NaPO3 (Pnma); DFT (r2SCAN); r2SCAN gap without the coupling: 6.01 eV
tetragonal Ba2GeSb4S10 (P4_2/mbc); DFT (r2SCAN); r2SCAN gap without the coupling: 1.43 eV
monoclinic C13H18O6 (C2); DFT (r2SCAN); r2SCAN gap without the coupling: 3.74 eV
BaSrAgBi (F-43m); DFT (r2SCAN); r2SCAN gap without the coupling: 0.22 eV
Na4CuAuP2 (C2/m); DFT (r2SCAN); r2SCAN gap without the coupling: 0.70 eV
monoclinic YKCl4 (P2/c); DFT (r2SCAN); r2SCAN gap without the coupling: 5.27 eV
rhombohedral GaCa2NaCl6 (R3); DFT (r2SCAN); r2SCAN gap without the coupling: 4.25 eV
Sr2GeS4 (P21/m); DFT (r2SCAN); r2SCAN gap without the coupling: 2.79 eV
orthorhombic RhLaO3 (Imma); DFT (r2SCAN); r2SCAN gap without the coupling: 0.72 eV [observed: RhLaO3 (Pnma): band gap 1.35 eV]
SrCu2GeSe4 (Ama2); DFT (r2SCAN); r2SCAN gap without the coupling: 0.92 eV
monoclinic C8H15F3N4O4 (P2_1); DFT (r2SCAN); r2SCAN gap without the coupling: 5.35 eV
rhombohedral AcIn2RbBr6 (R3); DFT (r2SCAN); r2SCAN gap without the coupling: 3.51 eV
triclinic C13H10CrO5S (P-1); DFT (r2SCAN); r2SCAN gap without the coupling: 1.85 eV
KSr2AcS4 (P2/m); DFT (r2SCAN); r2SCAN gap without the coupling: 2.16 eV
trigonal Ag6BrCl5 (P3m1); DFT (r2SCAN); r2SCAN gap without the coupling: 1.48 eV
cubic MgKBO3 (P2_13); DFT (r2SCAN); r2SCAN gap without the coupling: 5.14 eV
C21H30AuF6Sb (R3); DFT (r2SCAN); r2SCAN gap without the coupling: 3.92 eV
monoclinic Ba5Sb2O2 (C2/m); DFT (r2SCAN); r2SCAN gap without the coupling: 1.33 eV
tetragonal HgLi2O2 (I4/mmm); DFT (r2SCAN); r2SCAN gap without the coupling: 1.38 eV
tetragonal PtK3H5 (P4/mbm); DFT (r2SCAN); r2SCAN gap without the coupling: 3.47 eV
monoclinic BHSe (C2/m); DFT (r2SCAN); r2SCAN gap without the coupling: 2.62 eV
trigonal HfTlNaF6 (P-31c); DFT (r2SCAN); r2SCAN gap without the coupling: 5.93 eV
tetragonal ordered Ba0.75Sr0.25Br2 (I4/mmm); DFT (r2SCAN); r2SCAN gap without the coupling: 4.90 eV
monoclinic SbS2 (C2/m); DFT (r2SCAN); r2SCAN gap without the coupling: 1.33 eV